Computed values

V2Co3Cu3 (space group C2/m) by r²SCAN (remark: doubtful: it includes the strain energy of another functional's geometry) → formation energy 0.09 eV per atom
Sn5Ge3O8 (space group Imm2) by DFT-LDA (remark: doubtful: it includes the strain energy of another functional's geometry) → formation energy -1.49 eV per atom
Pb2SnTiO6 (space group P4mm) by GGA-PBE → formation energy -1.86 eV per atom
Ba2CoSi2O7 (space group P-421m), ferromagnetic by r²SCAN (remark: doubtful: it includes the strain energy of another functional's geometry) → formation energy -2.91 eV per atom
YTiO3 (space group Pm-3m) by GGA-PBE → formation energy -2.94 eV per atom
ordered CuBr0.5I0.5 (space group Pmc21) by GGA-PBE → formation energy -0.28 eV per atom
Ba2Hf7S16 (space group R-3) by DFT-LDA (remark: doubtful: it includes the strain energy of another functional's geometry) → formation energy -1.77 eV per atom
BaPbZr2O6 (space group Amm2) by GGA-PBEsol → formation energy -2.97 eV per atom
Ir2PtNiSi4 (space group Pm) by AM05 → formation energy -0.74 eV per atom
ZrTa3Si4 (space group Pmm2) by GGA-PBE (remark: doubtful: it includes the strain energy of another functional's geometry) → formation energy -0.30 eV per atom
Mg4As2Se (space group P-6m2) by rVV10 (remark: doubtful: it includes the strain energy of another functional's geometry) → formation energy -0.62 eV per atom
CdZnAsCl (space group R3m) by GGA-PBEsol → formation energy -0.39 eV per atom